cubic SrTiO3 [Pm-3m], interstitial W / DFT (r2SCAN) (remark: the spin is unsure; a lower state may be missing) / local moment on the W atom (charge +3, in its PAW sphere) 0.79 μB